Computed values

FrKTe$_4$ in P4/mmm | HSE06 hybrid DFT | theoretical band gap with SOC 0.00 eV
NiV5S8 in F-43m | r2SCAN meta-GGA | volume scaling exponent of the magnetic moment 1.12 | K 93.0 GPa
C$_5$H$_8$F$_4$N$_2$O in C2/c | r2SCAN+rVV10 | electron occupation of the 2p subshell per nitrogen atom 2.7 | barycentre of the filled part of the N 2p band referenced to the valence band edge E$_v$ -5.51 eV | electron occupation of the 2p subshell per fluorine atom 5.1 | barycentre of the filled part of the F 2p band referenced to the valence band edge E$_v$ -5.21 eV
C$_{19}$H$_{11}$N$_3$ in P-1 | r2SCAN+rVV10 shifted to the HSE06 gap | theoretical E$_{onset}$ − E$_g$ 0.04 eV | direct absorption edge (α = 10 μm⁻¹) 2.51 eV | absorption coefficient at 589 nm from direct transitions 0.00 per μm | ideal solar cell efficiency η (thickness L = 0.5 μm, direct absorption) 10.5 %
Ni$_2$RuY$_3$ in P4/mmm | r2SCAN meta-GGA | interband ε$_2$ at 0.5 eV 67 | interband ε$_2$ at 0.75 eV 53 | interband ε$_2$ at 1 eV 34 | interband ε$_2$ at 1.25 eV 24 | interband ε$_2$ at 1.5 eV 17 | interband ε$_2$ at 2 eV 12
Ti$_{4}$TbCa$_{3}$O$_{12}$ in Pm | r2SCAN+U | nearest-neighbour bond length d(Ti–O) 1.95 Å | nearest-neighbour bond length d(Tb–O) 2.29 Å | nearest-neighbour bond length d(Ca–O) 2.32 Å
Al2V4O9 in C2/c | r2SCAN+U | hydrostatic pressure coefficient of the energy gap -6.8 meV/GPa | theoretical derivative of the band gap with respect to ln V 1.58 eV | theoretical V(∂E$_g$^dir/∂V) 1.62 eV | volume scaling exponent of the magnetic moment 0.22 | K 232 GPa
AsBaPt in I4$_1$md | r2SCAN+rVV10 | reflectance at 450 nm 31 % | reflectance at 550 nm 43 % | reflectance at 633 nm 44 % | reflectance at 650 nm 45 %
La3Pd4Zn4 in Immm | r2SCAN meta-GGA | electronic density of states at the Fermi level N(E$_F$) 0.49 per eV per atom
FeGaPt$_2$ in P4/mmm | r2SCAN meta-GGA | ρλ product along the least favorable axis 18.1 ×10⁻¹⁶ Ω m²
Li$_3$Ni$_2$O$_6$Os in C2/m | r2SCAN+U | hydrostatic pressure coefficient of the energy gap -5.1 meV/GPa | theoretical derivative of the band gap with respect to ln V 0.62 eV | theoretical V(∂E$_g$^dir/∂V) 0.67 eV | volume scaling exponent of the magnetic moment 0.16 | K 122 GPa
AlCuGaZr in Pmmm | r2SCAN meta-GGA | Fermi-level DOS projected onto Zr 4d orbitals (per eV per Zr atom) 0.76 | Fermi-level DOS projected onto Cu 3d orbitals (per eV per Cu atom) 0.13 | Fermi-level DOS projected onto Ga 4s orbitals (per eV per Ga atom) 0.009 | Fermi-level DOS projected onto Ga 4p orbitals (per eV per Ga atom) 0.15 | Fermi-level DOS projected onto Al 3p orbitals (per eV per Al atom) 0.17
Fe7Al4Ge6 in Im-3m | r2SCAN meta-GGA | shear modulus G 74.6 GPa | tensile modulus 190 GPa | negative ratio of transverse to axial strain 0.27 | D$_{calc}$ 6.80 g/cm³ | K 137 GPa | universal anisotropy index A^U 0.01
F$_5$MnSr in C2/c | r2SCAN+U | abs(C$_Q$) for Mn 45.6 MHz | Mn NQR frequency ν$_{NQR}$ (highest line) 12.6 MHz
CrGa$_3$Mg$_2$S$_8$ in R-3m | r2SCAN meta-GGA | barycentre of the filled part of the S 3p band referenced to the valence band edge E$_v$ -2.22 eV
FeNbRuSn in F-43m | r2SCAN meta-GGA | bare Drude plasma energy 2.48 eV | lowest-energy plasmon 20.10 eV | total solar absorptance of an opaque surface 47 % | VLT (10 nm film) 19 % | ⟨ε$_2$^inter⟩ (800–2500 nm) 29